Calculated properties

F diffusion along the coincidence interface of Cu(111) with Ru(0001), matched at 13:12 surface cells, rotated by 16.1°, Ru strained by -2.7% and -2.7%; GGA-PBEsol (remark: the same calculation in r2SCAN missed its lab check; an idealized interface); Em of the substitutional F–Cu vacancy pair along [1̄01]: 1.27 eV; Em of the substitutional F–Cu vacancy pair along [12̄1]: 1.27 eV; interstitial F migration energy along [1̄01]: 0.61 eV; interstitial F migration energy along [12̄1]: 0.61 eV